* gas-phase dissociative electron attachment e⁻ + ZnH(OMe) → Zn(OMe)⁻ + H: PBE0-D3(BJ)//ωB97X-D3(BJ) (remark: not checked against measurements) thermodynamic threshold energy at 0 K 1.69 eV
* dissociative (e,2e) reaction of gas-phase GeHI<sub>3</sub> leading to neutral GeHI<sub>2</sub> and the I⁺ ion: CCSD(T)//ωB97X-D3(BJ) (remark: not checked against measurements) thermodynamic threshold energy at 0 K 12.75 eV